Simulation summary

GGA-PBEsol predicts that the band of the Si-O stretch of OH bonded to Hf and Si (one mode per cell) at the reacting site after the step O-HfCl3* + H2Se → O-HfCl2(SeH)* + HCl (earlier: HfCl4 binds at O-H and loses Cl as HCl) on SiO2(101) (α-cristobalite, 4.9 single silanols/nm²) (computational cell 1.6 nm² in area) (remark: not checked against measurements; the product may have lower forms) has an infrared intensity (per cell, field normal to the surface) of 48 km/mol.